Simulation summary

HSE gives F₇GeSc (P2₁/m) a computed direct band gap of 8.00 eV and a computed fundamental gap including spin–orbit effects of 7.90 eV.
r2SCAN+rVV10 gives Cm₂AsSe (R-3m) a computed energy band gap of 0.00 eV.
r²SCAN gives La₄N₅Nb (I4) a CIELAB lightness of 49, a colour parameter a* of -4, a b* (CIELAB color) of -11 and a C* of 12.
r2SCAN+rVV10 shifted to the HSE06 gap predicts that AgCl₆Cu₂ (P-1) has a direct absorption onset at α = 10 μm⁻¹ of 1.89 eV and a theoretical maximum power conversion efficiency of a 0.5 μm thick solar cell from direct absorption of 13.1 %.
r²SCAN predicts that Ca5Ga2Sb (I4/mcm) has a magnetic moment per atom of 0.24 μB per atom.
r2SCAN+rVV10 gives P₂S₈SrTh (P4₂/mbc) a G of 17.1 GPa, a Young modulus of 44.1 GPa, a ν of 0.29, a density of 3.57 g/cm3, a bulk modulus (K) of 33.5 GPa and an A_U of 0.27.
r²SCAN gives Li₄N₆Si₂Yb₃ (C2/m) an E_f of -1.12 eV atom⁻¹.
r²SCAN gives PtRh₄ (Immm) a mean Bader charge on rhodium atoms of 0.06 e and a mean Bader charge on platinum atoms of -0.26 e.